Simulation summary

HSE06 on r2SCAN geometries run on a-InGaZnO4 cooled at a rate of 270 × 10¹² K/s, O atom (bonded to 2 In, 1 Ga and 1 Zn; 3.04 Å from the defect) at interstitial H (charge -1; as a hydroxyl; nearest metals Zn at 2.4 Å, Ga at 2.4 Å, Ga at 2.5 Å, In at 2.7 Å and Zn at 2.7 Å) (remark: such values missed their lab check; a learned potential made the glass; the structure isn't a minimum in HSE06; it may ionize in a larger cell; metals trap two of the electrons, and in HSE06 such forms are almost never as stable as charge +1) finished: nuclear quadrupole coupling constant C_Q of ¹⁷O = -2.41 MHz